Computed values

With PBEsol, we obtain for Nb$_2$Mo$_5$ (space group No. 12) (remark: without LO-TO splitting) a highest Γ-point phonon frequency of 266 cm⁻¹.
Calculations on Cd2Hg6S5Te3 (space group P3m1) with PET-MAD-S 1.6 (machine-learned potential) (remark: without LO-TO splitting) yield a highest Γ-point phonon frequency of 279 cm⁻¹.
With r2SCAN+D3(BJ), we obtain for C$_{22}$F$_{14}$ (space group No. 12) (at p = 4 GPa) (remark: without LO-TO splitting) a highest Γ-point phonon frequency of 2323 cm⁻¹.
Calculations on Mg$_2$HfIn (space group No. 123) with MACE-MPA-0 (machine-learned potential) (remark: without LO-TO splitting) yield a highest Γ-point phonon frequency of 248 cm⁻¹.
With rev-vdW-DF2, we obtain for Sr$_2$SeI$_2$ (space group No. 164) (remark: without LO-TO splitting) a highest Γ-point phonon frequency of 163 cm⁻¹.
With PBEsol, we obtain for InGa$_3$N$_3$Sb (space group No. 156) (remark: without LO-TO splitting) a highest Γ-point phonon frequency of 662 cm⁻¹.
Calculations on RbCdCO3H (space group P-6m2) with PBEsol (remark: without LO-TO splitting) yield a highest Γ-point phonon frequency of 1435 cm⁻¹.
With PET-MAD-S 1.6 (machine-learned potential), we obtain for MgInB4 (space group P6/mmm) (remark: doubtful: it relaxed to a cell whose proportions differ from the given one's by over 8%; without LO-TO splitting) a highest Γ-point phonon frequency of 773 cm⁻¹.